Crystal, Symmetry, Case, Method, Remark, Result
α-quartz SiO2, -, "complex of an interstitial H atom and an As-for-Si substitution, charge -1, spin 1/2, about C1 symmetry, nucleus: O with 1 Si at 1.60 Å and 1 As at 1.87 Å, 1.87 Å from the atom with the most spin", r²SCAN on HSE06 geometries, this charge is never the stable one; in a test radical the isotropic part was over 25% off the all-electron value, ¹⁷O hyperfine coupling (A_xx + A_yy + A_zz)/3 -7.68 MHz; anisotropic ¹⁷O hyperfine coupling constant b (A∥ = a + 2b) -5.96 MHz
clean Si(001)-(2×1), -, "reaction Si2H6(g) → Si2H5* + H* (dissociative adsorption) at neighbouring atoms of two dimers in one row (bare Si and bare Si), in-plane supercell area 2.36 nm²", HSE06-D3(BJ)//r²SCAN+rVV10, not checked against measurements, ΔE_ads before reaction (negative if bound) -0.83 eV; E_rxn (product vs. separated reactants) -2.30 eV
substitutional nitrogen impurity (N_O) in amorphous InGaZnO4 prepared by melt quenching at 3 K/ps, -, host O site with Ga/Zn/Zn/In neighbours originally at 1.88/2.02/2.10/2.29 Å, HISS, "a learned potential made the glass; not checked against measurements, and a related check on crystals missed; one site in one model", "O vacancy filling energy relative to ½N2 (q = 0 empty, q = -1 filled, E_F at the CBM, negative if exothermic) -0.83 eV; O vacancy filling energy relative to ½N2 (q = +2 empty, q = -1 filled, E_F at the CBM, negative if exothermic) -1.03 eV"
monoclinic (P21/c) HfO2 with Mg on 3.12% of the cation sites and compensating vacancies on 1.56% of the O sites, -, "clamped to the polar phase's (111) plane at -1% biaxial strain, in its own lowest orientation, one quasi-random Hf31MgO63 cell", r²SCAN+rVV10, the monoclinic phase is strongly distorted, density 9.886 g/cm^3; effective polar-mode frequency 296 1/cm
bare α-Al2O3(0001), -, "C atom (bonded to 3 H and N; one of 4 alike) of intact adsorbed SiMe2(NMe2)2, coverage 0.73 per nm²", PBEsol ΔSCF on r²SCAN+rVV10 geometries, "its lab check passed, but had no case like this; at best metastable, as a reacted form is lower", "C 1s BE (vs. E_vac of the adsorbate-free surface, one-point calibration to experiment) 291.35 eV"
Mo(110) (clean surface), -, "Mo atom (in Cl2Mo; bonded to 2 Cl, and to 4 Mo of the surface) of the adsorbed product of the step MoCl3* → MoCl2* + Cl* (earlier: MoCl5 dissociates at its bond to Cl, then the fragment gives Cl to the face), at a coverage of 0.89/nm²", RPBE ΔSCF on r²SCAN+rVV10 geometries, "its lab check passed, but had no case like this; the product may have lower forms; less sure for a transition metal in a compound", "E_B(Mo 3d5/2) (E_F = 0, calibrated to one experimental line) 227.40 eV; ΔBE(Mo 3d5/2) vs. the substrate peak -0.49 eV"
Ru(0001) (clean surface), -, "C atom (in C3H9Si; bonded to 3 H and Si) of reacted SiHMe3 (split into C3H9Si (on Ru) and H (on Ru)), at a coverage of 0.99/nm²", RPBE ΔSCF on r²SCAN+rVV10 geometries, "its lab check passed, but had no case like this; other products may be lower", "E_B(C 1s) (E_F = 0, calibrated to one experimental line) 283.64 eV"
unsupported (100) thin film of fluorite-structured CeO2 (Fm-3m) with 2 cation layers, -, adsorbate-free, one-shot HSE06 on r²SCAN+rVV10 orbitals and geometries, not checked against measurements; it may have no barrier to the lower form; one-shot gaps come out too wide in this compound; only metastable; the k-mesh can miss a band edge, electron affinity of the surface with the higher vacuum level 2.62 eV; lower-vacuum-level-side electron affinity 2.58 eV; calculated band gap (counting any surface states) 4.44 eV
TiN, Fm-3m, "open step (edge ∥ [11-2]) on the (111) surface (N termination), from the stepped (153) surface with 4.5 Å wide terraces, unreconstructed steps one layer high, edge termination most favoured by PBEsol at the middle of the chemical potential range, with 3-coordinate N as its most undercoordinated atom, 1 N missing per step period compared with the crystal and its terraces", LDA on rescaled PBEsol geometries, such dipoles came out smaller than the few measured ones, step-induced dipole moment μ per edge repeat (μ > 0 lowers the work function) 2.179 D
the gas-phase dissociative ionization e⁻ + SiH3(tBu) → SiH3⁺ + tBu + 2 e⁻, -, -, B2GP-PLYP-D3(BJ)//ωB97X-D3(BJ), not checked against measurements, thermodynamic threshold (T = 0 K) 11.31 eV
amorphous HfO2 with 6.7 OH per nm², -, "reaction Hf(NO3)4 → Hf(NO3)3* + NO3*, 1.19 nm² cell", rev-vdW-DF2//r²SCAN+rVV10, r2SCAN+rVV10 missed its lab check on barriers; a higher saddle may lie on the way; one patch of a glass that a learned potential made, apparent barrier (transition state vs. separated reactants) -1.75 eV
junction of two fcc Cu(111) electrodes with 3 Cl atoms per nm² between them, -, "bottom layer named first, in-plane close-packed rows parallel, upper lead aligned with lower lead", DFT-r2SCAN, an idealized interface, Q_Bader/A of the Cl -1.8 e/nm²
gaseous MoO3, -, name: molybdenum trioxide, B2GP-PLYP-D3(BJ)//ωB97X-D3(BJ), this method's mean absolute error is over its lab check's limit, ionization energy (adiabatic) 11.19 eV
dissociative electron capture by gaseous Zr(SiH3)Cl3 to give Zr(SiH3)Cl2 + Cl⁻, -, -, PBE0-D3(BJ)//ωB97X-D3(BJ), not checked against measurements, thermodynamic threshold (T = 0 K) 1.58 eV